DFT results

compound & symmetry & method & enthalpy of formation [eV per atom] \\
\hline
Mg2WCu3 & No. 123 & MACE-MPA-0 (machine-learned potential) & 0.12 \\